DFT results

Crystal & Space group & Case & Theory & Remark & Result \\
\hline
1T-ZrTe2 & P-3m1 & Y substituting for Zr, 1 in 9 & PET-MAD-S 1.6 (machine-learned potential) & doubtful: it includes the strain energy of another functional's geometry & substitution energy -0.64 eV \\
Mg1 Pb1 S2 (112̄0) & R3̄m, rhombohedral & 9.7 Å thin film & GGA-PBEsol & - & computed lowest direct band-gap energy E_dir 0.617 eV \\
Mn2 Pt5 Zn1 (100) & Pbam, orthorhombic & 10.9 Å thin film & r²SCAN & - & magnetic moment per atom 1.18 μB/atom \\
stannite Cu2HgSnTe4 & - & boron incorporated on the copper sublattice, 1 in every 8 substituted & HSE06 & - & computed E_LUMO − E_HOMO 0.000 eV \\